Simulation summary

With HSE06 on r²SCAN geometries, we obtain for an In atom (bonded to 5 O; to 6 O without the defect; 2.68 Å from the defect) at an O vacancy (charge +2; the missing O was bonded to 2 In, 1 Ga and 1 Zn; nearest metals Ga at 2.1 Å, In at 2.2 Å, In at 2.7 Å, Zn at 2.9 Å and Ga at 3.1 Å) in low-density a-InGaZnO$_4$ (ρ = 4.75 g/cm³) (remark: such values missed their lab check, which had only other elements; a learned potential made the glass; includes a lasting rearrangement of the glass) a C_Q(¹¹⁵In) of 359 MHz.